DFT results

rev-vdW-DF2//r2SCAN+rVV10 run on methylated amorphous SiO2 (a model of SiOCH), with 2.8 Si-CH3 and 1.4 OH per nm², reaction BuCHCH2 → C6H12(CH3)* (in which the surface's Si-C bond parts, with what it took from the surface in brackets; BuCHCH2 = 1-hexene), 1.45 nm² cell (remark: not checked against measurements; one patch of a glass that a learned potential made; the slab may have a lower form) finished: reaction energy with the products still adsorbed, referenced to the separated reactants = -1.07 eV
RPBE//rev-vdW-DF2 run on surface dissociation step HCO* + * → CO* + H* on Al/Ni-terminated NiAl(110) (remark: not checked against measurements) finished: reaction energy at infinite separation of the adsorbed species = -0.65 eV
rev-vdW-DF2 run on the reaction AlH2(N(CH3)3)* → AlH2* + N(CH3)3* on Al-terminated Al3Ti(110) (remark: this method puts whole depositions too far uphill) finished: reaction energy at infinite separation of the adsorbed species = 0.10 eV
r2SCAN+rVV10 run on amorphous Ta2O5 with 4.7 OH per nm², reaction O-H* + Mo(NMe2)4 → O-Mo(NMe2)3* + HNMe2 (with further changes of bonds; Mo(NMe2)4 = tetrakis(dimethylamido)molybdenum), 1.27 nm² cell (remark: not checked against measurements; one patch of a glass that a learned potential made; other bonds change too; the slab has a lower form) finished: overall reaction energy, separated reactants to separated products = -2.60 eV
optB88-vdW//rev-vdW-DF2 run on reaction Al(MeCp)I* → Al(MeCp)* + I* on Al/Sc-terminated Al3Sc(111) (remark: this method puts whole depositions too far uphill; an adsorbate has partly split) finished: reaction energy at infinite separation of the adsorbed species = -0.17 eV
optB88-vdW//r2SCAN+rVV10 run on a-Si₃N₄ with an areal density of 4.3 per nm² for NH₂ and 4.3 per nm² for NH, reaction [C4H8O]* + Ru(dmbd)(CO)3 → [C4H8O]Ru(dmbd)(CO)2* + CO (Ru(dmbd)(CO)3 = tricarbonyl(2,3-dimethylbutadiene)ruthenium) at a full inhibitor layer of butanal (bound by butanal → C4H8O*; 0.9 per nm²), surface cell area 1.16 nm² (remark: not checked against measurements; a spectator ligand has slipped on or left its metal; its edge-sharing tetrahedra may be unusually reactive; one patch of a glass that a learned potential made; the slab has a lower form) finished: reaction energy with the products still adsorbed, referenced to the separated reactants = 1.34 eV, overall reaction energy, separated reactants to separated products = 1.64 eV
optB88-vdW//rev-vdW-DF2 run on step in which adsorbed CH₂C and adsorbed O react to give adsorbed CHC and adsorbed OH on Cu(111) (remark: not checked against measurements) finished: reaction energy at infinite separation of the adsorbed species = -0.16 eV
RPBE//rev-vdW-DF2 run on the reaction Ta(CH3C(CH2)(CH3)N)* → Ta* + CH3C(CH2)(CH3)N* on Al-terminated Al3Ta(110) (remark: this method puts whole depositions too far uphill) finished: reaction energy at infinite separation of the adsorbed species = 1.28 eV